Calculated properties

Sr2AgCu3As4 (space group C222, no. 21) was studied in r2SCAN, where its electronic density of states near the Fermi level (within about 0.4 eV) equals 0.329 states/eV per atom.
Within PBEsol, a neutral La vacancy (14-fold site) in Mg5La6Ag (space group Cmmm) (36-atom cell) is found to have an electronic density of states near the Fermi level (within about 0.4 eV) of 1.064 states/eV per atom.
Within SCAN+rVV10, CaPtAl4 (space group P21/m, no. 11) is found to have an electronic density of states near the Fermi level (within about 0.4 eV) of 0.304 states/eV per atom.
Within PBEsol, Ir replacing Al in FeSi-type PtAl (on 1 of 32 sublattice sites) is found to have an electronic density of states near the Fermi level (within about 0.4 eV) of 0.272 states/eV per atom.
A neutral B interstitial defect in BaRuRhP2 (space group I-4m2, no. 119) (periodic cell with 25 atoms) was studied in r2SCAN, where its electronic density of states near the Fermi level (within about 0.4 eV) equals 0.300 states/eV per atom.
A neutral vacancy on the Cu sublattice in CaCu2Al (space group P63/mmc, no. 194) (periodic cell with 32 atoms) was studied in HISS, where its electronic density of states near the Fermi level (within about 0.4 eV) equals 0.376 states/eV per atom.
Pd10SeS (space group P-1, no. 2) was studied in HSE06, where its electronic density of states near the Fermi level (within about 0.4 eV) equals 0.484 states/eV per atom.
Sc3Ni4Ge4 (space group Immm, no. 71) was studied in PBEsol, where its electronic density of states near the Fermi level (within about 0.4 eV) equals 0.552 states/eV per atom.
Pd replacing Pt in Zr2PtNi2 (space group P4/mbm, no. 127) (on 1 of 6 sublattice sites) was studied in r2SCAN, where its electronic density of states near the Fermi level (within about 0.4 eV) equals 0.640 states/eV per atom.
A neutral V-on-Ir antisite (site 2 of 2) in VMoIr6 (space group P-6m2) (24-atom cell) was studied in r2SCAN, where its electronic density of states near the Fermi level (within about 0.4 eV) equals 0.610 states/eV per atom.
Within r2SCAN, a neutral vacancy on the Ir sublattice in Ca4Ir (space group Pm-3m, no. 221) (periodic cell with 40 atoms) is found to have an electronic density of states near the Fermi level (within about 0.4 eV) of 0.656 states/eV per atom.
A neutral Ir-on-Cr antisite in CrIr3 (space group P63/mmc) (24-atom cell) was studied in r2SCAN, where its electronic density of states near the Fermi level (within about 0.4 eV) equals 0.803 states/eV per atom, its spin polarisation in the vicinity of the Fermi level equals 34.11 %, its total magnetization of the cell equals 6.002 μB and its largest atomic spin magnetic moment equals 2.225 μB.
Within r2SCAN, CaCo3V4O12 (space group Im-3) (remark: doubtful) is found to have an electronic density of states near the Fermi level (within about 0.4 eV) of 0.460 states/eV per atom and a spin polarisation in the vicinity of the Fermi level of 80.53 %.
Within LDA, La4FeCuCo2Ge8 (space group Cm, no. 8) is found to have an electronic density of states near the Fermi level (within about 0.4 eV) of 0.582 states/eV per atom.
Ir4W4PO19 (space group Cm) was studied in PBEsol, where its electronic density of states near the Fermi level (within about 0.4 eV) equals 0.293 states/eV per atom.
Neutral interstitial Sr in SrGa6 (space group P4/mmm, no. 123) (periodic cell with 28 atoms) was studied in LDA, where its electronic density of states near the Fermi level (within about 0.4 eV) equals 0.287 states/eV per atom.
Within HISS, Si replacing In (next to 2 Ga and 10 In) in In6Ga (space group C2/m, no. 12) (on 1 of 24 sublattice sites) (remark: doubtful) is found to have an electronic density of states near the Fermi level (within about 0.4 eV) of 0.363 states/eV per atom.
Zn replacing Ga in Zr2PdNiCu2Ga2 (space group P-4m2, no. 115) (on 1 of 8 sublattice sites) was studied in r2SCAN, where its electronic density of states near the Fermi level (within about 0.4 eV) equals 0.433 states/eV per atom.
Within HSE06, neutral interstitial Si in Ba3Cu2Si4 (space group C2/m, no. 12) (periodic cell with 27 atoms) is found to have an electronic density of states near the Fermi level (within about 0.4 eV) of 0.303 states/eV per atom.
Within rMS-RPBEl, a neutral vacancy on the W sublattice (site 2 of 2) in WIr2Rh (space group Amm2, no. 38) (periodic cell with 32 atoms) is found to have an electronic density of states near the Fermi level (within about 0.4 eV) of 0.575 states/eV per atom.
Within HISS, Ge replacing Si in Co3Si (space group P63/mmc, no. 194) (on 1 of 6 sublattice sites) is found to have an electronic density of states near the Fermi level (within about 0.4 eV) of 0.453 states/eV per atom.
Zr2PtNiGe4 (space group Pm, no. 6) was studied in HSE12s, where its electronic density of states near the Fermi level (within about 0.4 eV) equals 0.349 states/eV per atom.
Nb replacing Ta (site 1 of 4) in Ta15W (space group Pm-3m, no. 221) (on 1 of 30 sublattice sites) was studied in OFR2, where its electronic density of states near the Fermi level (within about 0.4 eV) equals 1.262 states/eV per atom.
A neutral S antisite on the Ni site in FeCoNi4S8 (space group I-4m2, no. 119) (periodic cell with 28 atoms) was studied in r2SCAN, where its electronic density of states near the Fermi level (within about 0.4 eV) equals 0.543 states/eV per atom.
As substituting for Bi in Mg3Rh3Bi (space group R-3m) (1 in 4) was studied in HSE06, where its electronic density of states near the Fermi level (within about 0.4 eV) equals 0.352 states/eV per atom.
A neutral vacancy on the Fe sublattice in Ta5Mo4Fe (space group P4/mmm, no. 123) (periodic cell with 40 atoms) was studied in PBEsol, where its electronic density of states near the Fermi level (within about 0.4 eV) equals 0.722 states/eV per atom, its spin polarisation in the vicinity of the Fermi level equals 1.14 % and its largest atomic spin magnetic moment equals 0.825 μB.
Neutral interstitial Ag in PdAuAg6 (space group P-6m2, no. 187) (periodic cell with 24 atoms) was studied in r²SCAN+SOC, where its electronic density of states near the Fermi level (within about 0.4 eV) equals 0.263 states/eV per atom.
WRh7 (space group Fm-3m, no. 225) was studied in r²SCAN+rVV10, where its electronic density of states near the Fermi level (within about 0.4 eV) equals 1.028 states/eV per atom.
Within PBEsol, Co11Si5 (space group Pm-3m, no. 221) is found to have an electronic density of states near the Fermi level (within about 0.4 eV) of 1.127 states/eV per atom, a spin polarisation in the vicinity of the Fermi level of -58.03 %, a largest atomic spin magnetic moment of 1.307 μB, a magnetocrystalline anisotropy energy (positive for an easy axis) of 0.000 meV atom⁻¹, a magneto-crystalline anisotropy energy (MAE) per volume (positive values favour an easy axis) of 0.000 MJ/m³ and an orbital magnetic moment of the most magnetic element of 0.055 μB.
Pt2NiCu5 (space group P-4m2) was studied in HSE06 (remark: doubtful: the cells may be in different spin or electronic states, so their differences needn't come from the stated change), where its electronic density of states near the Fermi level (within about 0.4 eV) equals 0.365 states/eV per atom.
A neutral O interstitial defect in Ru5Co (space group R32, no. 155) (periodic cell with 24 atoms) was studied in LDA, where its electronic density of states near the Fermi level (within about 0.4 eV) equals 0.934 states/eV per atom.
Ge substituting for Sn in Ag3SnSe3 (space group R-3) (1 in 4) was studied in r²SCAN+SOC (remark: doubtful: the cells may differ in a second way, such as a distortion that only some of them made, so their differences needn't come from the stated change), where its electronic density of states near the Fermi level (within about 0.4 eV) equals 0.218 states/eV per atom.